DFT results

Q: What does PBE give for a neutral Se vacancy (site 3 of 3) in Sb4Te3Se3 [P1] (30-atom cell, from the pure elements) (remark: doubtful: it includes the strain energy of another functional's geometry)?
A: The E_f is 1.49 eV.

Q: What does optB88-vdW give for a neutral Sn-on-In antisite in KInSn [F-43m] (24-atom cell, from the pure elements) (remark: doubtful: it includes the strain energy of another functional's geometry)?
A: The E_f is 0.00 eV.

Task: estimate the PBE result for neutral As on the P site (As_P) in Al3PAs2 [P3m1] (24 atoms per supercell, pure elements as reference) (remark: doubtful).
Answer: E_f 0.27 eV

Q: What does MACE-MPA-0+D3(BJ) (machine-learned potential) give for neutral interstitial O (O_i) in ordered KTa0.5Nb0.5O3 [Amm2] (30 atoms per supercell, pure elements as reference)?
A: The E_f is 1.52 eV.

Q: What does PBEsol give for neutral Ti on the W site (Ti_W) in WTi2Si6 [C222] (36 atoms per supercell, pure elements as reference)?
A: The E_f is -0.61 eV.

Task: estimate the PET-OMat-S (machine-learned potential) result for a neutral vacant Nb site (Va_Nb) (site 2 of 4) in Nb4Ta2AsP5 [Cm] (36 atoms per supercell, pure elements as reference).
Answer: E_f 3.59 eV

Q: What does PBE give for a neutral vacant N site (Va_N) (site 3 of 3) in Ga2In2N3As [Pm] (32 atoms per supercell, pure elements as reference)?
A: The E_f is 1.59 eV.

Task: estimate the AM05 result for a neutral vacant P site (Va_P) in molybdenum monophosphide [P3m1] (in-plane strain: +1.2% biaxial, plane: (0001), cell size: 36 atoms, μ_P at the P-rich limit) (remark: doubtful: it includes the strain energy of another functional's geometry).
Answer: E_f 3.72 eV

Task: estimate the MACE-MPA-0+D3(BJ) (machine-learned potential) result for a neutral O interstitial in trigonal Te [P3221] (under +1% of biaxial strain in the (0001) plane, 27-atom cell, from the pure elements) (remark: doubtful).
Answer: E_f -0.44 eV

Task: estimate the PBEsol result for a neutral vacant Sb site (Va_Sb) in LiSbS2 [C2/c] (32 atoms per supercell, pure elements as reference).
Answer: E_f 1.45 eV

Q: What does PBE give for a neutral O vacancy (3-fold site) in a sheet of MgH4ZnO4 (20-atom cell, from the pure elements)?
A: The E_f is 3.74 eV.

Q: What does LDA give for a neutral Nb-on-Zr antisite in ZrNbO4 [P-4m2] (24-atom cell, from the pure elements)?
A: The E_f is 3.25 eV.

Task: estimate the MACE-MPA-0 (machine-learned potential) result for a neutral H interstitial in HfTiC2 [R-3m] (28-atom cell, from the pure elements).
Answer: E_f 0.49 eV

Task: estimate the PBEsol result for a neutral Ti vacancy (site 2 of 2) in HfTi2GeO8 [Cmm2] (24-atom cell, from the pure elements) (remark: doubtful).
Answer: E_f 15.07 eV

Q: What does PET-OMat-S+D3(BJ) (machine-learned potential) give for neutral interstitial Ga (Ga_i) in CuPt-ordered GaP0.5As0.5 [R3m] (28 atoms per supercell, pure elements as reference)?
A: The E_f is 2.80 eV.

Task: estimate the MACE-MPA-0 (machine-learned potential) result for a neutral Cr-on-As antisite in LaCrAsS [P4/nmm] (32-atom cell, from the pure elements).
Answer: E_f 3.17 eV

Q: What does PET-OMat-S+D3(BJ) (machine-learned potential) give for neutral Sn on the Se site (Sn_Se) (site 2 of 3) in ordered SnS0.5Se1.5 [Pm] (24 atoms per supercell, pure elements as reference)?
A: The E_f is 0.91 eV.

Q: What does PBE+D3(BJ) give for neutral S on the Se site (S_Se) in ordered InSe0.5S0.5 [R3m] (28 atoms per supercell, pure elements as reference)?
A: The E_f is -0.25 eV.

Task: estimate the r²SCAN result for a neutral vacant Ti site (Va_Ti) in NbTiO4 [Pmma] (24 atoms per supercell, pure elements as reference).
Answer: E_f 3.54 eV

Task: estimate the PET-OMAD-S (machine-learned potential) result for a neutral vacant Te site (Va_Te) (site 3 of 4) in ordered W0.25Mo0.75Te2 [Imm2] (24 atoms per supercell, pure elements as reference) (remark: doubtful: it includes the strain energy of another functional's geometry).
Answer: E_f 2.90 eV

Task: estimate the PBE result for a neutral vacant Si site (Va_Si) (next to 2 Pt, 4 Si and 4 Zr) in PtZrSi2 [Pmc2_1] (32 atoms per supercell, pure elements as reference) (remark: doubtful: it includes the strain energy of another functional's geometry).
Answer: E_f 1.95 eV

Q: What does PBE give for a neutral As interstitial in Al4P3As [Cm] (48-atom cell, from the pure elements)?
A: The E_f is 3.48 eV.

Q: What does LAK give for a neutral vacant S site (Va_S) (site 4 of 5) in ordered Hg0.4Zn0.6S [Cm] (30 atoms per supercell, pure elements as reference) (remark: doubtful: it includes the strain energy of another functional's geometry)?
A: The E_f is 1.69 eV.

Q: What does PBE give for a neutral Ge vacancy in W3Ge2Si4 [I4/mmm] (36-atom cell, from the pure elements)?
A: The E_f is 1.60 eV.

Task: estimate the MACE-MPA-0 (machine-learned potential) result for neutral Si on the Zn site (Si_Zn) in zinc metasilicate ilmenite (40 atoms per supercell, pure elements as reference).
Answer: E_f 1.59 eV

Task: estimate the WC result for a neutral Cl-on-P antisite (site 2 of 2) in Li8P2BrCl [P2/m] (24-atom cell, from the pure elements) (remark: doubtful: it includes the strain energy of another functional's geometry).
Answer: E_f -0.02 eV

Task: estimate the PBE result for a neutral vacant O site (Va_O) (2-fold site) in titanium(IV) oxide [Pnma] (O-rich limit, 24-atom supercell).
Answer: E_f 5.85 eV

Q: What does SevenNet-0 (machine-learned potential) give for a neutral vacant Pt site (Va_Pt) (site 1 of 2) in Pt3Ti [Cmmm] (in-plane strain: -0.5% biaxial, plane: (110), cell size: 32 atoms, μ_Pt at the Pt-rich limit)?
A: The E_f is 1.29 eV.

Q: What does optB88-vdW give for a neutral C vacancy in Ta4GeC3 [P-43m] (64-atom cell, from the pure elements) (remark: doubtful: it includes the strain energy of another functional's geometry)?
A: The E_f is 1.98 eV.

Task: estimate the LDA result for a neutral Ga-on-In antisite in InGaS2 [P-6m2] (32-atom cell, from the pure elements) (remark: doubtful: it includes the strain energy of another functional's geometry).
Answer: E_f -0.19 eV

Q: What does PBE give for neutral Zr on the Pb site (Zr_Pb) (site 1 of 2) in Ti2ZrPb3O9 [Pmm2] (30 atoms per supercell, pure elements as reference)?
A: The E_f is -2.23 eV.

Task: estimate the PBEsol result for neutral N at an interstitial site (N_i) in Al8BC5 [R-3m] (42 atoms per supercell, pure elements as reference).
Answer: E_f -1.27 eV